Simulation summary

Formula	Symmetry	Case	observed	Theory	Remark	Result
triclinic Au₃ScO₆	P-1	P_O (site 2 of 3), x_P = 5.56%	-	hybrid DFT (HSE06)	-	calculated widest DOS gap near the Fermi level E_F 1.495 eV; calculated energy gap between occupied and unoccupied states 1.495 eV; net spin magnetisation per cell 1 μB; largest single-site spin moment (m_max) 0.418 μB
YScAlInN4	P2/m	-	-	rSCAN	-	calculated widest DOS gap near the Fermi level E_F 1.856 eV; calculated energy gap between occupied and unoccupied states 1.856 eV
TiCl2	Fmm2	-	-	r2SCAN+D3(BJ)	-	calculated widest DOS gap near the Fermi level E_F 0.892 eV; calculated energy gap between occupied and unoccupied states 0.892 eV
orthorhombic Ga₄PAsSb₂	Amm2	Gaᵢ⁰, 32-atom supercell	-	hybrid DFT (HSE06)	-	calculated widest DOS gap near the Fermi level E_F 0.707 eV; calculated energy gap between occupied and unoccupied states 0.000 eV
monoclinic Zn₂CdBeS₄	Cm	P_S (site 1 of 8), sublattice concentration 1/16	-	TM	doubtful: the moment doesn't fit the electron count, so bands are partly filled on this k-mesh	calculated widest DOS gap near the Fermi level E_F 1.482 eV; calculated energy gap between occupied and unoccupied states 0.000 eV
monoclinic ZnHgMgTe₃	Cm	Cd_Hg, sublattice concentration 1/6	-	DD-RSH-CAM	-	calculated widest DOS gap near the Fermi level E_F 1.972 eV; calculated energy gap between occupied and unoccupied states 1.972 eV
ScAlO3 perovskite	Pnma	-	-	hybrid DFT (HSE06)	-	calculated widest DOS gap near the Fermi level E_F 6.645 eV; calculated energy gap between occupied and unoccupied states 6.645 eV
tetragonal WBaO₄	-	Mg_W, x_Mg = 25%	-	AM05+SOC	-	calculated widest DOS gap near the Fermi level E_F 2.929 eV; calculated energy gap between occupied and unoccupied states 0.000 eV
rhombohedral SnTl₂SrCl₆	R3	-	-	M08-HX	-	calculated widest DOS gap near the Fermi level E_F 5.852 eV; calculated energy gap between occupied and unoccupied states 5.852 eV
monoclinic PbMgKCs	P2₁/m	Rb_Cs, x_Rb = 12.5%	-	r2SCANh	-	calculated widest DOS gap near the Fermi level E_F 0.612 eV; calculated energy gap between occupied and unoccupied states 0.612 eV
orthorhombic Al₄InTe₇	Pmn2₁	-	-	hybrid DFT (HSE06)	-	calculated widest DOS gap near the Fermi level E_F 1.881 eV; calculated energy gap between occupied and unoccupied states 0.000 eV
rhombohedral ordered PbS₀.₄Te₀.₆	R-3m	-	-	hybrid DFT (HSE06)	-	calculated widest DOS gap near the Fermi level E_F 1.011 eV; calculated energy gap between occupied and unoccupied states 1.011 eV
monoclinic W₃S₄Te₂	Cm	W-site vanadium (next to 5 S and 1 Te), sublattice concentration 1/9	-	HSE06+D3(BJ)	-	calculated widest DOS gap near the Fermi level E_F 0.989 eV; calculated energy gap between occupied and unoccupied states 0.000 eV
cubic InNaCs₂H₆	Fm-3m	-	-	hybrid DFT (HSE06)	-	calculated widest DOS gap near the Fermi level E_F 2.298 eV; calculated energy gap between occupied and unoccupied states 2.298 eV
rhombohedral KBO₂	R-3c	-	-	PBEsol+D3(BJ)	-	calculated widest DOS gap near the Fermi level E_F 4.080 eV; calculated energy gap between occupied and unoccupied states 4.080 eV
6H-ZnS	P6₃mc	Mo_Zn (site 1 of 3), sublattice concentration 1/18	undoped ZnS (6H, P63mc): band gap 3.84 eV	DFT (r2SCAN)	-	calculated widest DOS gap near the Fermi level E_F 1.711 eV; calculated energy gap between occupied and unoccupied states 0.552 eV
orthorhombic Al₂BaO₄	Ama2	V_Ba⁰, 42-atom supercell	undoped Al2BaO4 (P63): band gap 5.8 eV (approximate)	hybrid DFT (HSE06)	-	calculated widest DOS gap near the Fermi level E_F 5.130 eV; calculated energy gap between occupied and unoccupied states 0.335 eV; net spin magnetisation per cell 2 μB; largest single-site spin moment (m_max) 0.434 μB
cubic ZnTe	F-43m	Pd_Zn, sublattice concentration 1/16	undoped ZnTe (F-43m): band gap 2.26 eV (bulk)	hybrid DFT (HSE06)	-	calculated widest DOS gap near the Fermi level E_F 1.615 eV; calculated energy gap between occupied and unoccupied states 0.000 eV
In7AlSb8	P1	-	-	DFT (r2SCAN)	-	calculated widest DOS gap near the Fermi level E_F 0.246 eV; calculated energy gap between occupied and unoccupied states 0.246 eV
SrO₄Cl₂	-	V_Sr⁰ in a sheet, 28-atom supercell	-	DFT-LDA	-	calculated widest DOS gap near the Fermi level E_F 2.768 eV; calculated energy gap between occupied and unoccupied states 0.000 eV
monoclinic In₂Li₂STe₃	C2	Bi_Te (site 1 of 2), sublattice concentration 1/12	-	hybrid DFT (HSE06)	-	calculated widest DOS gap near the Fermi level E_F 1.122 eV; calculated energy gap between occupied and unoccupied states 1.122 eV; net spin magnetisation per cell 1 μB; largest single-site spin moment (m_max) 0.391 μB
monoclinic ordered GaAs₀.₂₅Sb₀.₇₅	Cm	-	GaAs0.25Sb0.75 (alloy, F-43m): band gap 0.68 eV (polycrystal, 300 K, optical)	hybrid DFT (HSE06)	-	calculated widest DOS gap near the Fermi level E_F 0.693 eV; calculated energy gap between occupied and unoccupied states 0.693 eV
tetragonal PdFr₂F₄	P4/mmm	-	-	hybrid DFT (HSE06)	-	calculated widest DOS gap near the Fermi level E_F 4.216 eV; calculated energy gap between occupied and unoccupied states 4.216 eV
monoclinic V₂CaO₆	C2/m	Cd_V, sublattice concentration 1/6	-	hybrid DFT (HSE06)	doubtful	calculated widest DOS gap near the Fermi level E_F 1.589 eV